First-principles data

## ZrAgAl (P-6m2)
BLYP results
atomic volume: 20 Å^3/atom

## triclinic Br$_{3}$Sr (P$\bar{1}$, triclinic)
r²SCAN results
atomic volume: 36 Å^3/atom